Compound, Case, Method, Remark, Highest filled level relative to the polar Pca21 phase's (aligned at the anions) [eV], Lowest empty level relative to the polar Pca21 phase's (aligned at the anions) [eV]
tetragonal (P42/nmc) HfO₂:Ca with Ca at a cation-site fraction of 3.12% and compensating V_O at an O-site fraction of 1.56%, "stress-free, one quasi-random Hf31CaO63 cell", HSE06 on r²SCAN+rVV10 geometries, not checked against measurements, -0.05, 0.62
tetragonal P42/nmc phase of Hf₀.₅Zr₀.₅O₂ with Si on 6.25% of the cation sublattice and charge-uncompensated vacancies on 3.12% of the O sublattice, "stress-free, one quasi-random Hf15Zr15Si2O62 cell", HSE06 on r²SCAN+rVV10 geometries, "not checked against measurements; the polar phase is strongly distorted; the tetragonal cell is distorted, and is tetragonal only on average", 0.36, -0.06
tetragonal (P42/nmc) Hf0.5Zr0.5O2 with Si on 3.12% of the cation sites, "stress-free, one quasi-random Zr16Hf15SiO64 cell", HSE06 on r²SCAN+rVV10 geometries, not checked against measurements, -0.14, 0.18
"P21/c-phase HfO₂ doped with tungsten (6.25% of cation sites), charge-balanced by cation vacancies (3.12% of cation sites)", "stress-free, one quasi-random Hf29W2O64 cell", HSE06 on r²SCAN+rVV10 geometries, not checked against measurements, -0.02, -0.03
La-doped orthorhombic Pbcn HfO₂ with 6.25% of cation sites doped and charge-compensating O vacancies on 1.56% of O sites, "stress-free, one quasi-random Hf30La2O63 cell", HSE06 on r²SCAN+rVV10 geometries, not checked against measurements, -0.21, -0.35
tetragonal (P42/nmc) ZrO₂:Be with Be at a cation-site fraction of 6.25% and compensating V_O at an O-site fraction of 3.12%, "stress-free, one quasi-random Zr30Be2O62 cell", HSE06 on r²SCAN+rVV10 geometries, not checked against measurements, -0.07, 0.38